Computed values

Task: estimate the r²SCAN+rVV10 result for Fr5O6At (C2/m).
Answer: electron effective mass m_n* (density of states) 0.43 m0, effective density of states in the conduction band at room temperature 7e+18 per cm³, E_CB2 − E_CB1 2.42 eV, effective mass of a hole (m*_h) 6.2 m0, hole DOS effective mass 12 m0 and hole effective density of states (Nv) at room temperature 1e+21 per cm³

Q: What does r²SCAN+rVV10 give for Hg3SnTe2F6 (C2/m)?
A: The electron effective mass m_n* (density of states) is 0.75 m0, the effective density of states in the conduction band at room temperature is 1.6e+19 per cm³, the E_CB2 − E_CB1 is 1.08 eV, the effective mass of a hole (m*_h) is 1.6 m0, the hole DOS effective mass is 2.9 m0 and the hole effective density of states (Nv) at room temperature is 1.2e+20 per cm³.

Task: estimate the r²SCAN+rVV10 result for Cs5TaO4F2 (Amm2).
Answer: electron effective mass m_n* (density of states) 0.55 m0, effective density of states in the conduction band at room temperature 1e+19 per cm³, E_CB2 − E_CB1 0.94 eV, effective mass of a hole (m*_h) 4.3 m0, hole DOS effective mass 10 m0 and hole effective density of states (Nv) at room temperature 8.2e+20 per cm³

Task: estimate the r²SCAN+rVV10 result for RbBiTe2 (R-3m).
Answer: electron effective mass m_n* (density of states) 0.27 m0, effective density of states in the conduction band at room temperature 3.4e+18 per cm³, E_CB2 − E_CB1 0.76 eV, effective mass of a hole (m*_h) 1.3 m0, hole DOS effective mass 7.0 m0 and hole effective density of states (Nv) at room temperature 4.6e+20 per cm³

Task: estimate the r²SCAN+rVV10 result for PtSe2O5 (C2/c).
Answer: electron effective mass m_n* (density of states) 3.0 m0, effective density of states in the conduction band at room temperature 1.3e+20 per cm³, E_CB2 − E_CB1 0.61 eV, effective mass of a hole (m*_h) 0.99 m0, hole DOS effective mass 6.0 m0 and hole effective density of states (Nv) at room temperature 3.7e+20 per cm³

Task: estimate the DFT (r2SCAN) result for K2GeS6O21 (P-3).
Answer: electron effective mass m_n* (density of states) 2.3 m0, effective density of states in the conduction band at room temperature 8.7e+19 per cm³, E_CB2 − E_CB1 0.04 eV, effective mass of a hole (m*_h) 16 m0, hole DOS effective mass 12 m0 and hole effective density of states (Nv) at room temperature 9.8e+20 per cm³

Q: What does r²SCAN+rVV10 give for Cs2NbBr6 (Fm-3m)?
A: The electron effective mass m_n* (density of states) is 3.1 m0, the effective density of states in the conduction band at room temperature is 1.4e+20 per cm³, the energy difference from the first conduction band to the next with the same spin is 0.00 eV, the ΔE from CBM to opposite-spin CBM is 0.47 eV, the effective mass of a hole (m*_h) is 6.1 m0 and the hole DOS effective mass is 8.2 m0.

Q: What does DFT (r2SCAN) give for GaMo4S8 (R3m)?
A: The electron effective mass m_n* (density of states) is 3.6 m0, the effective density of states in the conduction band at room temperature is 1.7e+20 per cm³, the energy difference from the first conduction band to the next with the same spin is 1.18 eV, the ΔE from CBM to opposite-spin CBM is 1.03 eV, the effective mass of a hole (m*_h) is 5.1 m0 and the hole DOS effective mass is 5.7 m0.